Simulation summary

Task: estimate the rev-vdW-DF2//r2SCAN+rVV10 result for SiMe4 adsorbed on bare AlN(10-10) (molecularly adsorbed at 1.08 per nm²) (remark: not checked against measurements; at best metastable, as a reacted form is lower in r2SCAN+rVV10).
Answer: E_ads (negative for stable adsorption) -0.82 eV

Q: What does LAK on r2SCAN geometries give for an In atom (with a share of the trapped electrons; neighbours O at 2.16, 2.16, 2.20 and 2.25 Å; nearest metal Ga at 2.65 Å; 1.69 Å from the defect) at an O vacancy (charge 0; the missing O was bonded to 3 In and 1 Ga; nearest metals In at 1.7 Å, Ga at 1.8 Å, In at 2.4 Å, In at 2.6 Å and Zn at 3.3 Å) in InGaZnO4 in a low-density amorphous state at 5.53 g/cm³ (remark: such values missed their lab check, which had only other elements; a learned potential made the glass)?
A: The ¹¹⁵In NMR quadrupolar coupling parameter C_Q is 244 MHz and the quadrupolar asymmetry is 0.48.

Task: estimate the PBE0-D3(BJ) result for the gas-phase reaction InH2(iPr) → InH + C3H8 (remark: not checked against measurements).
Answer: ΔrH(298 K) -34.3 kJ mol⁻¹ and reaction entropy ΔS_r (298 K, 1 bar) 119 J/(mol K)

Q: What does DFT (r2SCAN) give for a germanium dangling bond back-bonded to three germanium atoms near the interface of GeO2 with Ge(001) (0.9 Å into the Ge from interface 1, total charge 0, reaction: Ge• + HF → Ge-F + H) (remark: one path at one site in one model; may include a change elsewhere in the stack; the end is hardly a minimum; not checked against measurements)?
A: The reaction energy (negative = exothermic) is 1.83 eV.

Q: What does HSE06 on r2SCAN geometries give for a Ga atom (bonded to 5 O; 3.71 Å from the defect) at an O vacancy (charge 0; the missing O was bonded to 2 In and 1 Ga; nearest metals Ga at 1.6 Å, In at 1.9 Å, In at 2.4 Å, Ga at 3.0 Å and Ga at 3.4 Å) in amorphous oxide of In and Ga in the atomic ratio 1:2 (remark: such values missed their lab check; a learned potential made the glass)?
A: The C_Q(⁷¹Ga) is 27.3 MHz.

Q: What does transition-state theory on rev-vdW-DF2//r2SCAN+rVV10 give for the reaction Ru(tmm)(CO)3 → Ru(tmm)(CO)2* + CO (Ru(tmm)(CO)3 = tricarbonyl(trimethylenemethane)ruthenium) at a full inhibitor layer of pivalic acid (bound by tBuCOOH + OH* → C5H9O2* + H2O; 0.7 per nm²) on methylated a-SiO2 (SiOCH model) with 2.8 Si-CH3 and 1.4 OH per nm² (1.45 nm² supercell, gas pressure 10 Pa) (remark: not checked against measurements; a spectator ligand has slipped on or left its metal; from a constrained structure, not a true saddle; one patch of a glass that a learned potential made; the constraint may raise the top; the slab may have a lower form; the true top may be higher; with estimated vibrations)?
A: The log10 of the first-order rate constant for reaction of the adsorbed species, in s⁻¹, at 250 °C is -10.4.

Task: estimate the ωB97M-V/SMD//B3LYP-D4 with no outer waters and a literature proton hydration energy result for the solution equilibrium C5H9NO2 ⇄ C5H8NO2⁻ + H⁺ (solvent: water) (ligand, in any protonation state: L-prolinate) (remark: this method missed its lab check; the method's mean absolute error on like measurements is 3.0 log units).
Answer: acid ionization constant (pK_a) at 25 °C 10.8 and ΔG° of reaction at 25 °C 61.5 kJ mol⁻¹

Q: What does rev-vdW-DF2 give for Br transfer from adsorbed TiBr4 to the Si/Ti-terminated C54-TiSi2(131) surface (unit cell with a < b < c) to give TiBr3* and Br* (remark: this method missed its lab check; it probably has a faster way to split)?
A: The barrier height from the adsorbed reactant to the transition state is 0.26 eV and the TS energy vs. gas-phase reactant is -3.30 eV.

Task: estimate the DFT (r2SCAN) result for the Σ9 [1-10] (5 5 11)/(1 1 13) ATGB in fcc Al (remark: may depend on the cell's size).
Answer: r_void,max (void center to nearest nucleus) 2.20 angstrom

Task: estimate the PBE0-D3(BJ)//ωB97X-D3(BJ) result for gaseous GaMe3(OH2) (name: aquatrimethylgallium) (remark: not checked against measurements).
Answer: vertical ionisation energy (VIE) 8.84 eV and adiabatic IP 7.79 eV

Task: estimate the DD-RSH-CAM result for a substitutional lithium atom (Li_Si) in c-Si.
Answer: (1+/0) thermodynamic transition level above the valence band edge 0.17 eV, (1+/0) thermodynamic transition level below the conduction band edge 0.92 eV, (0/1−) thermodynamic transition level above the valence band edge 0.62 eV and (0/1−) thermodynamic transition level below the conduction band edge 0.47 eV
Measurements on Si (Fd-3m) find a defect level below the conduction band of 0.033 eV (for Li, shallow donor). Measurements on Si (diamond, Fd-3m) find a defect level below the conduction band of 0.033 eV (for Li, donor).

Q: What does DFT-PBEsol give for the V adatom on Si/V-terminated C40 VSi2(0001) (ideal cut) (remark: not checked against measurements; its lowest form is V on Si's site plus Si adatom; uses lower magnetic states in which it wasn't relaxed; this ideal face wouldn't be stable in equilibrium)?
A: The effective energy of formation at 300 °C with respect to the bulk stoichiometric crystal is 1.10 eV.